Computed values

Crystal & System & Method & Remark & Result \\
\hline
indium monophosphide (InP) & Mg-P pair (Mg$_{\mathrm{In}}$–P$_{\mathrm{In}}$), C1-symmetric defect with net charge 0 & HSE06 at r2SCAN's lattice & further local modes may be missing & interatomic distance d_P–P from the defect P, averaged over 3 adjacent P atoms (single-k-point calculation, 64-site supercell) 2.326 angstrom; ⟨d(Mg–P)⟩ (defect Mg, 3 neighbors, 64-site cell, 1 k-point) 2.526 angstrom \\
bilayer of MoSiGeN4 (N-Ge-N-Mo-N-Si-N from the bottom) on MoSiGeN4 (N-Si-N-Mo-N-Ge-N from the bottom) in AbBcBbA CbBaBbC stacking & bottom-up stacking notation, uppercase anions & HSE06-D3(BJ) on r2SCAN+rVV10 geometries & not checked against measurements; sensitive to the layer spacing, which this method didn't relax & energy above the AbBcBbA BaAcAaB stacking 50.27 meV per unit cell \\